DFT results

Ti4V2Ga3 [C2/m, No. 12] / r²SCAN / net spin moment: 0.00 μB per atom
WMoNi14 [P4/mmm, No. 123] / r²SCAN / net spin moment: 0.20 μB per atom